Simulation summary

With r2SCAN-D4//ωB97X-D3(BJ), we obtain for the gas-phase dissociative ionization e⁻ + InMe2Ph → InMePh + CH3⁺ + 2 e⁻ (remark: not checked against measurements) an Eth (thermochemical, 0 K) of 12.60 eV. Calculations on a Zn atom (bonded to 4 O; 3.61 Å from the defect) at an O vacancy holding one H (charge +1; as H on metal; the missing O was bonded to 4 Zn; nearest metals Zn at 2.0 Å, Zn at 2.1 Å, Zn at 2.2 Å, Zn at 2.6 Å and Zn at 3.6 Å) in In-Zn-O in the amorphous phase (In:Zn at. ratio 1:5) with LAK on r2SCAN geometries (remark: such values missed their lab check; a learned potential made the glass; includes a lasting rearrangement of the glass) yield an electric quadrupole interaction constant C_Q(⁶⁷Zn) of 23.9 MHz.